First-principles data

Crystal & Space group & Theory & Bulk modulus K [GPa] \\
\hline
La3Si4 & Immm & r2SCAN meta-GGA & 78 \\